Simulation summary

| Crystal | Space group | Case | lab value | Method | Remark | Result |
|---|---|---|---|---|---|---|
| Ba2ScRuO6 | #225 | neutral scandium self-interstitial, 30-site supercell | - | DFT (PBEsol) | not the ground state; doubtful: the moment doesn't fit the electron count, so bands are partly filled on this k-mesh | density of states within about 0.4 eV of the Fermi level 0.270 states/eV per atom; spin polarisation near the Fermi level -2.83 %; net spin moment of the cell 4.311 μB; largest spin moment on one atom 1.434 μB |
| NbW4Mo | #38 | - | - | DFT (PBEsol) | - | density of states within about 0.2 eV of the Fermi level 0.430 states/eV per atom |
| YPdAl5 | #123 | - | - | r2SCAN meta-GGA | - | lattice constant a 4.305 Å; lattice constant c 6.877 Å |
| VWPd | #129 | - | - | DFT (PBEsol) | - | volume 14.4 Å³ per atom |
| InGa5TeSe5 | #8 | - | - | r²SCAN+D3(BJ) | - | volume 26.5 Å³ per atom |
| Y6N5F | #12 | - | - | r²SCAN+SOC | - | volume 14.7 Å³ per atom |
| KNa2Sb | #225 | - | band gap = 1.0 eV | HSE06 hybrid DFT | - | calculated smallest direct gap 1.482 eV |
| Co2NiPtCu6 | #6 | - | - | r2SCAN meta-GGA | - | bulk modulus 185 GPa |
| Y4Al4O11 | #6 | zirconium-on-yttrium substitution (site 1 of 4), 1 of 8 replaced | - | r2SCAN meta-GGA | - | lattice constant a 5.160 Å; lattice constant b 7.318 Å; lattice constant c 5.344 Å; mean distance from the doped site to its 8 nearest neighbours 2.343 Å; change in volume per atom -0.294 % |
| orthorhombic GdVO3 | - | (100) facet, film 11.2 angstroms in thickness | - | DFT (PBEsol) | not the ground state | net moment 1.79 μB per atom |
| FeRh2Ge | #139 | (100) facet, film 7.9 angstroms in thickness | - | DFT-LDA | - | density of states within about 0.2 eV of the Fermi level 1.078 states/eV per atom; spin polarisation near the Fermi level -42.94 %; largest spin moment on one atom 3.050 μB |
| GaTaO4 | I41md | - | - | r²SCAN+D3(BJ)-ATM | - | energy of formation -2.67 eV per atom |
| ScNb2B4 | #71 | (010) facet, film 6.7 angstroms in thickness | - | DFT (PBEsol) | - | density of states within about 0.2 eV of the Fermi level 0.704 states/eV per atom |
| ordered HfS0.5Se1.25Te0.25 | #6 | neutral selenium vacancy (site 2 of 5), 48-site supercell | - | HSE06+D3(BJ) | doubtful | net spin moment of the cell 0.500 μB; largest spin moment on one atom 0.061 μB |
| Mn2Ga2Si | P-3m1 | (10-10) surface, 10.4 Å film | - | r2SCAN meta-GGA | - | density of states within about 0.2 eV of the Fermi level 0.485 states/eV per atom; spin polarisation near the Fermi level -25.98 %; largest spin moment on one atom 3.701 μB |
| Sr8ZnBi5 | #82 | neutral strontium self-interstitial, 28-site supercell | - | HSE06 hybrid DFT | doubtful: a label or description may not fit the structure that was computed | density of states within about 0.4 eV of the Fermi level 0.311 states/eV per atom |
| Zn2InPN4 | #31 | mercury-on-indium substitution, 1 of 4 replaced | - | r2SCAN meta-GGA | - | lattice constant a 6.440 Å; lattice constant b 5.485 Å; lattice constant c 5.245 Å; mean distance from the doped site to its 4 nearest neighbours 2.280 Å; change in volume per atom 0.631 % |
| ordered Rb0.5K0.5BiO2 | #5 | (100) facet, film 13.1 angstroms in thickness | - | HISS+SOC | - | electron affinity 2.55 eV |
| Ta5In | #12 | zirconium-on-tantalum substitution (site 1 of 3), 1 of 20 replaced | - | HSE06 hybrid DFT | - | substitution energy -0.11 eV |
| Pd9NiSn2 | #123 | - | - | PBEsol+DMFT | not the ground state | largest lasting moment of a d shell in the paramagnet 0.631 μB; largest instantaneous moment of a d shell 1.049 μB |
| Li3UO4 | #139 | neutral lithium vacancy (site 1 of 2), 40-site supercell | - | DFT (PBEsol) | - | mean outward shift of the defect site's first shell of neighbours 0.127 Å; largest shift of a host atom 0.165 Å |
| VH4O2Cl2 | #12 | - | - | DFT (PBEsol) | not the ground state | net moment 0.33 μB per atom |
| La2OSe2 | Cmc21 | (100) surface, 8.3 Å film | - | r²SCAN+rVV10 | - | calculated smallest direct gap 2.335 eV |
| TaMo3Se4Te4 | #8 | neutral oxygen in an interstitial position, 24-site supercell | - | r²SCAN-L | - | density of states within about 0.4 eV of the Fermi level 0.287 states/eV per atom |
| Hf2ZrO | #52 | (100) facet, film 8.3 angstroms in thickness | - | r2SCAN meta-GGA | - | mean distance to the nearest neighbour 2.227 Å; distance between the film's outermost nuclei 7.046 Å; shortest distance between two atoms 2.165 Å |
| K2VCl3F | #71 | (010) facet, film 4.9 angstroms in thickness | - | DFT (PBEsol) | not the ground state | net moment 0.43 μB per atom |
| ZrPt5Zn4 | #123 | (110) facet, film 4.1 angstroms in thickness | - | r2SCAN meta-GGA | - | calculated band gap 0.00 eV |
| Nb4Co3Rh | Fmm2 | - | - | r²SCAN+rVV10 | - | density of states within about 0.4 eV of the Fermi level 0.989 states/eV per atom |
| Mg4PdZn2 | #166 | (0001) facet, film 7.2 angstroms in thickness | - | HSE06 hybrid DFT | doubtful | density of states within about 0.2 eV of the Fermi level 0.300 states/eV per atom |
| La2CoCuO6 | #148 | - | - | r2SCAN meta-GGA | doubtful | largest spin moment on one atom 2.659 μB |
| discandium carbide | #164 | calcium-on-scandium substitution, 1 of 18 replaced | - | r2SCAN meta-GGA | - | density of states within about 0.4 eV of the Fermi level 0.710 states/eV per atom |
| Bi8Te3 | #12 | iron-on-bismuth substitution (site 4 of 4), 1 of 24 replaced | - | HSE03 | doubtful: the moment doesn't fit the electron count, so bands are partly filled on this k-mesh | calculated gap between filled and empty levels 0.000 eV; net spin moment of the cell 3.5 μB; largest spin moment on one atom 3.405 μB |